Calculated properties

Within r2SCAN on r2SCAN+rVV10 geometries, a slab model of the orthorhombic Pca21 HfO2 (010) surface (free-standing, 6 cation layers) (polar along c, 2×1 lateral cell, bare faces, 2 Gd for Hf with 1 O vacancy per 53 Å², dopants in the innermost layers) (remark: not checked against measurements; includes the doped film's leaving its phase) is found to have a solution energy relative to bixbyite Gd2O3 and monoclinic HfO2 of -0.424 eV per Gd.